Simulation summary

| crystal | space group | theory | volume [Å³/atom] |
|---|---|---|---|
| KAu3Si | R-3m | r2SCAN | 25 |